Simulation summary

- amorphous In-Ga-Zn oxide (In:Ga:Zn = 1:4:1), Ga atom (bonded to 4 O; 3.68 Å from the defect) at an O vacancy holding two H (charge 0; as two H on metals; the missing O was bonded to 3 Ga; nearest metals Ga at 2.1 Å, Ga at 2.3 Å, Ga at 2.9 Å, Zn at 3.0 Å and Ga at 3.2 Å): HSE06 on r2SCAN geometries (remark: such values missed their lab check; a learned potential made the glass; includes a lasting rearrangement of the glass) quadrupole coupling C_Q of ⁷¹Ga -14.1 MHz
- amorphous In-Ga oxide (In:Ga = 2:1), Ga atom (bonded to 4 O at 1.80 to 1.89 Å) (the higher in coupling of 2 such), defect-free, quenched sample 6: r2SCAN with semicore states (remark: such values missed their lab check; a learned potential made the glass) quadrupole coupling C_Q of ⁷¹Ga 23.3 MHz